Computed values

compound & space group & case & method & remark & defect formation energy [eV] \\
\hline
RhPt$_{3}$Al$_{4}$ & R3, rhombohedral & neutral aluminum vacancy (next to 6 Al, 6 Pt and 1 Rh), 32-atom supercell, elemental reference states & r2SCAN+SOC & doubtful: it includes the strain energy of another functional's geometry & 3.03 \\
In$_{2}$Ga$_{5}$As$_{6}$Sb & Imm2, orthorhombic & neutral arsenic vacancy (site 6 of 6), 28-atom supercell, elemental reference states & r²SCAN & - & 3.03 \\
LaBiO$_{3}$ & P2$_{1}$/c, monoclinic & neutral bismuth vacancy, 40-atom supercell, elemental reference states & GGA-PBEsol & - & 3.02 \\
Sr$_{3}$PbTe$_{4}$ & P4/mmm, tetragonal & neutral native strontium interstitial, 32-atom supercell, elemental reference states & DFT-LDA & doubtful: it includes the strain energy of another functional's geometry & -1.44 \\